First-principles data

Q: What does optB88-vdW//rev-vdW-DF2 give for the elementary step SiH2CH3* + * → CH3* + SiH2* on Mo(110) (remark: the same calculation in rev-vdW-DF2 missed its lab check)?
A: The forward activation barrier from the adsorbed reactant is 1.06 eV.

Task: estimate the CCSD(T)//PBE0-D3(BJ) result for the gas-phase reaction Sn(NMe2)3(OH) → Sn(NMe2)3 + OH (remark: not checked against measurements).
Answer: bond dissociation enthalpy at 298 K 364.4 kJ mol⁻¹

Task: estimate the LAK on r2SCAN geometries result for an O atom (of a hydroxyl; neighbours Zn at 2.25 Å (which has 5 O), In at 2.33 Å (6 O), In at 2.48 Å (5 O); H at 0.969 Å; 0.97 Å from the defect) at interstitial H (charge +1; as a hydroxyl; nearest metals Zn at 2.6 Å, In at 2.8 Å, Zn at 2.8 Å, In at 2.9 Å and Ga at 3.0 Å) in amorphous oxide with a metal composition of In:Ga:Zn = 5:1:3 (remark: such values missed their lab check; a learned potential made the glass; includes a lasting rearrangement of the glass).
Answer: ¹⁷O quadrupolar coupling constant C_Q -7.04 MHz and electric field gradient asymmetry parameter 0.49

Task: estimate the CCSD(T)//ωB97X-D3(BJ) result for the gas-phase dissociative ionization e⁻ + RhOI2 → RhI2 + O⁺ + 2 e⁻ (remark: not checked against measurements; some of this molecule's thresholds have a large triples correction; a ground state's spin is unsure).
Answer: thermochemical onset at 0 K 17.41 eV